{"compound": "amorphous SiO2 with 4.1 OH per nm²", "system": "reaction [C4H12NSi]* + Ru(acac)2(CO)2 → [C4H12NSi]Ru(acac)2(CO)* + CO (Ru(acac)2(CO)2 = bis(acetylacetonato)dicarbonylruthenium) at a full inhibitor layer of bis(dimethylamino)dimethylsilane (bound by SiMe2(NMe2)2 + H* → SiC4H12N* + C2H7N; 2.1 per nm²), less one molecule per cell,, 1.45 nm² cell, gas at 10 Pa", "method": "transition-state theory on rev-vdW-DF2//r2SCAN+rVV10", "remark": "not checked against measurements; one patch of a glass that a learned potential made; the reference layer relaxed to a lower form; the slab has a lower form; with estimated vibrations", "log10 of the rate constant of the reaction from the adsorbed state in s⁻¹ (250 °C)": -10.8}
{"compound": "orthorhombic CaPdSn", "space_group": "Pnma", "system": "r²SCAN geometry, b < a < c setting", "method": "r2SCAN + spin-orbit coupling + Boltzmann transport with a constant mean free path", "remark": "not checked against measurements", "transverse orbital magnetoresistance Δρ/ρ (averaged over three axes, with field times mean free path at 100 T nm) [%]": 1.9, "transverse orbital magnetoresistance Δρ/ρ (averaged over three axes, with field times mean free path at 1000 T nm) [%]": 38, "longitudinal orbital magnetoresistance Δρ/ρ (averaged over three axes, with field times mean free path at 100 T nm) [%]": 0.54, "longitudinal orbital magnetoresistance Δρ/ρ (averaged over three axes, with field times mean free path at 1000 T nm) [%]": 12}
{"compound": "elemental silicon (Si)", "system": "rhodium at an interstitial site (Rh_i), charge 0, spin 1/2, about C2v symmetry, nucleus: Si with 4 Si at 2.32 to 2.40 Å and 1 Rh at 2.41 Å, 2.41 Å from the atom with the most spin, mean of 2 alike", "method": "r2SCAN on HSE06 geometries", "remark": "sensitive to the k-mesh", "net spin on the atom (in its Voronoi cell) [electrons]": 0.062}
{"compound": "TiNiSi-type LaPtSn", "space_group": "Pnma", "system": "r²SCAN geometry, b < a < c setting", "method": "DFT-PBEsol", "ballistic conductance per area (across the (001) plane) [×10¹⁵ S/m²]": 0.293, "ballistic conductance per area (across the (100) plane) [×10¹⁵ S/m²]": 0.330, "ballistic conductance per area (across the (010) plane) [×10¹⁵ S/m²]": 0.483, "ballistic conductance per area (across the (110) plane) [×10¹⁵ S/m²]": 0.442, "ballistic conductance per area (across the (101) plane) [×10¹⁵ S/m²]": 0.324, "ballistic conductance per area (across the (011) plane) [×10¹⁵ S/m²]": 0.453}